[HSE06] glassy O₆₆.₆₇Zr₁₆.₆₇Si₁₆.₆₇, electrons trapped by the film itself, mean over sites (remark: this method missed its lab check; a learned potential made the glass; only 3 of 6 sites gave a value; often inside a band): vertical charge transition level above the VBM, charge -1 to -2 = 6.10 eV, E_c − E_vert(-1→-2) = -0.62 eV
[r²SCAN+rVV10] glassy (SiO₂)₀.₉₁₉(P₂O₅)₀.₀₈₁ (remark: a learned potential made the glass; the cells have voids): constant-volume specific heat (harmonic approximation, 500 K) = 0.965 kJ/(kg K), constant-volume specific heat (harmonic approximation, 600 K) = 1.03 kJ/(kg K)
[r2SCAN] amorphous In52Ga48 oxide (remark: a learned potential made the glass): DC dielectric constant = 14.175
[r2SCAN] amorphous W57B31Mo12 (remark: a learned potential made the glass; this method failed its lab check): thermal conductivity k at 300 K = 5.22 W/m·K, electronic contribution to the thermal conductivity at 300 K = 4.70 W/m·K, vibrational thermal conductivity at 300 K = 0.52 W/m·K
[r²SCAN+rVV10] glassy (HfO₂)₀.₇₅₈(Ta₂O₅)₀.₂₄₂ (remark: a learned potential made the glass): Cahill-Watson-Pohl minimum thermal conductivity at T = 300 K = 0.86 W/m·K, Cahill-Pohl lower limit to the thermal conductivity at high T = 0.95 W/m·K, longitudinal sound velocity v_l = 4.51 km/s, transverse sound velocity = 2.36 km/s
[r²SCAN+rVV10] glassy (ZnO)₀.₆₃₆(In₂O₃)₀.₁₃₆(SiO₂)₀.₂₂₇ (remark: a learned potential made the glass): constant-volume specific heat (harmonic approximation, 100 K) = 0.220 kJ/(kg K), constant-volume specific heat (harmonic approximation, 150 K) = 0.313 kJ/(kg K), constant-volume specific heat (harmonic approximation, 200 K) = 0.383 kJ/(kg K), constant-volume specific heat (harmonic approximation, 250 K) = 0.437 kJ/(kg K), constant-volume specific heat (harmonic approximation, 300 K) = 0.477 kJ/(kg K), constant-volume specific heat (harmonic approximation, 400 K) = 0.530 kJ/(kg K)
[r²SCAN+rVV10] amorphous H43Si30N17O10 at 2.040 g/cm³ (remark: a learned potential made the glass): high-frequency dielectric constant = 3.38, relative permittivity ε_r (static) = 5.67
[r²SCAN+rVV10] glassy (SiO₂)₀.₆₉₈(B₂O₃)₀.₁₈₃(TiO₂)₀.₁₁₈ (remark: a learned potential made the glass): density = 2.117 g/cm^3, Young's modulus = 43.963 GPa, mean number of nearest neighbours around a cation = 3.722, mean bond length = 1.580 Å, formation energy per atom (E_form) = -2.862 eV/atom
[r²SCAN+rVV10] non-crystalline Y0.65Zr0.19Hf0.1Ta0.06O1.7 (remark: a learned potential made the glass): Cahill-Watson-Pohl minimum thermal conductivity at T = 300 K = 0.93 W/m·K, Cahill-Pohl lower limit to the thermal conductivity at high T = 1.0 W/m·K, longitudinal sound velocity v_l = 5.35 km/s, transverse sound velocity = 2.70 km/s
[r²SCAN+rVV10] amorphous Hf80Lu20 oxynitride with 50% N (remark: a learned potential made the glass; this method failed its lab check; its conductivities tend to be low): AF thermal conductivity at 300 K = 0.776 W/m·K, α(300 K) = 0.322 mm²/s
[r²SCAN+rVV10] amorphous Si58C19H16O7 at 2.292 g/cm³ (remark: a learned potential made the glass; this method failed its lab check; its conductivities tend to be low): AF thermal conductivity at 300 K = 0.664 W/m·K, α(300 K) = 0.367 mm²/s
[r²SCAN+rVV10] glassy Sb₃₄Te₆₆ (at.%) (remark: a learned potential made the glass): constant-volume specific heat (harmonic approximation, 100 K) = 0.170 kJ/(kg K), constant-volume specific heat (harmonic approximation, 150 K) = 0.185 kJ/(kg K), constant-volume specific heat (harmonic approximation, 200 K) = 0.190 kJ/(kg K), constant-volume specific heat (harmonic approximation, 250 K) = 0.193 kJ/(kg K), constant-volume specific heat (harmonic approximation, 300 K) = 0.195 kJ/(kg K), constant-volume specific heat (harmonic approximation, 400 K) = 0.196 kJ/(kg K)
[HSE06] amorphous La2O3, Fe on La's site, mean over sites (remark: this method failed its lab check; a learned potential made the glass): ε(+/0) − E_v = 0.92 eV, E_c − ε(+/0) = 3.86 eV, ε(0/-) − E_v = 2.90 eV, E_c − ε(0/-) = 1.88 eV, ε(-/2-) − E_v = 4.10 eV, E_c − ε(-/2-) = 0.67 eV
[HSE06] glassy O₇₁.₄₃Ta₂₈.₅₇, S_O defect, mean over sites (remark: this method failed its lab check; a learned potential made the glass): ε(2+/+) − E_v = 2.77 eV, E_c − ε(2+/+) = 2.11 eV, ε(+/0) − E_v = 1.90 eV, E_c − ε(+/0) = 2.99 eV, ε(0/-) − E_v = 4.48 eV, E_c − ε(0/-) = 0.41 eV
[r²SCAN+rVV10] glassy Ga₇Ge₁₃Te₈₀ (at.%) (remark: a learned potential made the glass; this method failed its lab check; its conductivities tend to be low): AF thermal conductivity at 300 K = 0.124 W/m·K, α(300 K) = 0.108 mm²/s
[r²SCAN+rVV10] an amorphous solid of 65.0% SiO2, 5.0% B2O3, 17.6% K2O, 7.5% CaO, 4.9% MgO by moles (remark: a learned potential made the glass): constant-volume specific heat (harmonic approximation, 100 K) = 0.341 kJ/(kg K), constant-volume specific heat (harmonic approximation, 150 K) = 0.479 kJ/(kg K), constant-volume specific heat (harmonic approximation, 200 K) = 0.588 kJ/(kg K), constant-volume specific heat (harmonic approximation, 250 K) = 0.676 kJ/(kg K), constant-volume specific heat (harmonic approximation, 300 K) = 0.748 kJ/(kg K), constant-volume specific heat (harmonic approximation, 400 K) = 0.856 kJ/(kg K)
[r2SCAN] glassy Si₀.₈₈Al₀.₁₂O₀.₃₆₈N₁.₀₄₈ (remark: a learned potential made the glass): DC dielectric constant = 7.941
[r²SCAN+rVV10] glassy As₃₈Te₂₆Se₃₆ (at.%) (remark: a learned potential made the glass; this method failed its lab check; its conductivities tend to be low): Allen–Feldman κ at 100 K = 0.123 W/m·K, Allen–Feldman κ at 150 K = 0.129 W/m·K, Allen–Feldman κ at 200 K = 0.131 W/m·K, Allen–Feldman κ at 250 K = 0.133 W/m·K, Allen–Feldman κ at 400 K = 0.134 W/m·K, Allen–Feldman κ at 500 K = 0.134 W/m·K
[r²SCAN+rVV10] amorphous Si92La8 oxynitride with 65% N (remark: a learned potential made the glass; this method failed its lab check; its conductivities tend to be low): Allen–Feldman κ at 600 K = 1.39 W/m·K
[r²SCAN+rVV10] glassy P₅Se₆₈S₂₇ (at.%) (remark: a learned potential made the glass): density = 3.50 g/cm^3
[r²SCAN+rVV10] glassy Ge₃₄As₂₆Te₉Se₃₁ (at.%) (remark: a learned potential made the glass): density = 4.84 g/cm^3
[HSE06] amorphous TiO2, S on O's site (remark: this method missed its lab check; a learned potential made the glass): σ of the vertical level E − E_V over sites, q = +1 → +2 = 1.10 eV, σ of the vertical level E − E_V over sites, q = +1 → 0 = 0.32 eV, σ of the vertical level E − E_V over sites, q = 0 → +1 = 0.37 eV, σ of the vertical level E − E_V over sites, q = -1 → 0 = 0.08 eV
[r2SCAN] melt-quenched amorphous Ti₅₆Co₄₄ (at.%) (remark: a learned potential made the glass): constant-volume specific heat (harmonic approximation, 500 K) = 0.460 kJ/(kg K), constant-volume specific heat (harmonic approximation, 600 K) = 0.464 kJ/(kg K)
[r²SCAN+rVV10] glassy (SiO₂)₀.₅₂₅(Al₂O₃)₀.₂₅(ZrO₂)₀.₂₂₅ (remark: a learned potential made the glass): high-frequency dielectric constant = 2.76, relative permittivity ε_r (static) = 7.37
[r²SCAN+rVV10] glassy As₃₉Te₆₁ (at.%) (remark: a learned potential made the glass): constant-volume specific heat (harmonic approximation, 500 K) = 0.230 kJ/(kg K), constant-volume specific heat (harmonic approximation, 600 K) = 0.231 kJ/(kg K)
[r²SCAN+rVV10] amorphous Pb50Bi30Ba20 oxide (remark: a learned potential made the glass): mean Born charge of Ba = 2.78 e, mean Born charge of Bi = 3.37 e, mean Born charge of O = -2.48 e, mean Born charge of Pb = 2.57 e
[r²SCAN+rVV10] glassy Si₇₈H₁₆N₆ (2.285 g/cc) (remark: a learned potential made the glass): constant-volume specific heat (harmonic approximation, 100 K) = 0.298 kJ/(kg K), constant-volume specific heat (harmonic approximation, 150 K) = 0.468 kJ/(kg K), constant-volume specific heat (harmonic approximation, 200 K) = 0.603 kJ/(kg K), constant-volume specific heat (harmonic approximation, 250 K) = 0.702 kJ/(kg K), constant-volume specific heat (harmonic approximation, 300 K) = 0.774 kJ/(kg K), constant-volume specific heat (harmonic approximation, 400 K) = 0.866 kJ/(kg K)
[r²SCAN with HSE06's shift] glassy (ZrO₂)₀.₄₄₉(HfO₂)₀.₂₇₈(SiO₂)₀.₂₀₃(La₂O₃)₀.₀₇ (remark: a learned potential made the glass): calculated optical gap E_opt from Tauc extrapolation = 5.464 eV, refractive index (633 nm) = 2.008
[r²SCAN+rVV10] glassy ZnO–SnO₂–In₂O₃ (47.8 mol% ZnO, 41.1 mol% SnO₂, 11.1 mol% In₂O₃) (remark: a learned potential made the glass): Cahill-Watson-Pohl minimum thermal conductivity at T = 300 K = 0.95 W/m·K, Cahill-Pohl lower limit to the thermal conductivity at high T = 1.1 W/m·K, longitudinal sound velocity v_l = 5.21 km/s, transverse sound velocity = 2.56 km/s
[r²SCAN+rVV10] glassy (SiO₂)₀.₉₁₃(Al₂O₃)₀.₀₅₄(P₂O₅)₀.₀₃₃ (remark: a learned potential made the glass; the cells have voids): constant-volume specific heat (harmonic approximation, 100 K) = 0.259 kJ/(kg K), constant-volume specific heat (harmonic approximation, 150 K) = 0.410 kJ/(kg K), constant-volume specific heat (harmonic approximation, 200 K) = 0.537 kJ/(kg K), constant-volume specific heat (harmonic approximation, 250 K) = 0.644 kJ/(kg K), constant-volume specific heat (harmonic approximation, 300 K) = 0.735 kJ/(kg K), constant-volume specific heat (harmonic approximation, 400 K) = 0.875 kJ/(kg K)
[r²SCAN+rVV10] amorphous Ge25In16Sb11Se48 (remark: a learned potential made the glass): high-frequency dielectric constant = 12.7, relative permittivity ε_r (static) = 23.5
[r²SCAN+rVV10] glassy (SiO₂)₀.₇₁(K₂O)₀.₁₉₄(B₂O₃)₀.₀₉₇ (remark: a learned potential made the glass): constant-volume specific heat (harmonic approximation, 100 K) = 0.336 kJ/(kg K), constant-volume specific heat (harmonic approximation, 150 K) = 0.471 kJ/(kg K), constant-volume specific heat (harmonic approximation, 200 K) = 0.581 kJ/(kg K), constant-volume specific heat (harmonic approximation, 250 K) = 0.672 kJ/(kg K), constant-volume specific heat (harmonic approximation, 300 K) = 0.748 kJ/(kg K), constant-volume specific heat (harmonic approximation, 400 K) = 0.866 kJ/(kg K)